OH-terminated α-cristobalite SiO₂(101) with 4.9 single Si-OH groups per nm², band of the O-H stretch of OH bonded to Hf (the 2nd highest in wavenumber of 3 such; one mode per cell) at the reacting site before the step Hf-O-H* + Ti(OMe)4 → Hf-O-Ti(OMe)3* + MeOH (earlier: HfCl4 binds at O-H and loses Cl as HCl, then H2O replaces the grafted group's Cl with OH, releasing HCl (three times)), 1.6 nm² surface cell; PBEsol (remark: not checked against measurements; rough, from few k-points); IR intensity per cell summed over both in-plane directions: 140 km/mol